{"formula": "C10H10Fe", "sg": "P21/c", "case": "at 1 GPa", "xc": "DD-r2SCANH", "computed bandgap energy [eV]": 7.0}
{"formula": "TiCrIrZn", "sg": "F-43m", "xc": "optB88-vdW", "computed bandgap energy [eV]": 0.0}
{"formula": "MgHg5S2Te4", "sg": "P3m1", "case": "biaxially strained by +2.4% in the (0001) plane", "xc": "N12-SX", "computed bandgap energy [eV]": 0.0}
{"formula": "Ag2BiTlSe4", "sg": "C2/m", "xc": "PBEsol+D3(BJ)", "computed bandgap energy [eV]": 0.0}